Sc3AlN4 (Pmmn) by DFT (PBEsol) (remark: without LO-TO splitting) → highest zone-center phonon frequency 711 cm-1